DFT results

FeCoZn, (110) film, about 10 Å thick by HSE06 → N(E) within ~0.2 eV of EF 0.214 states/eV per atom, spin polarisation near the Fermi level 13.92 %, maximum spin magnetic moment on a single atom 3.208 μB
Cr (chromium) [#229], (311) face, 3.8 Å film by PBEsol (remark: doubtful) → N(E) within ~0.2 eV of EF 1.069 states/eV per atom, spin polarisation near the Fermi level 26.57 %, maximum spin magnetic moment on a single atom 1.528 μB
CoV, (110) thin film, about 10 Å thick, with Ru for the outermost Co by HSE06 → N(E) within ~0.2 eV of EF 0.455 states/eV per atom, spin polarisation near the Fermi level 19.43 %, maximum spin magnetic moment on a single atom 1.821 μB
BaRhIn2, (001) film, about 8 Å thick, with Al for the outermost In by HSE06 → N(E) within ~0.2 eV of EF 0.187 states/eV per atom
Y2RuF2 [#139], (100) face, 12.2 Å film by vdW-DF2 (remark: doubtful) → N(E) within ~0.2 eV of EF 0.214 states/eV per atom
BaCuO2 (barium cuprate) [#152], (10-10) face, 16.3 Å film by r²SCAN+rVV10 → N(E) within ~0.2 eV of EF 0.467 states/eV per atom
Co2Cu2Al [#166], (10-11) face, 6.6 Å film by r2SCAN → N(E) within ~0.2 eV of EF 0.533 states/eV per atom, spin polarisation near the Fermi level -40.38 %, maximum spin magnetic moment on a single atom 1.876 μB
paramontroseite vanadium dioxide, (100) face, 18.5 Å film by WC → N(E) within ~0.2 eV of EF 0.402 states/eV per atom, spin polarisation near the Fermi level 99.73 %, maximum spin magnetic moment on a single atom 1.106 μB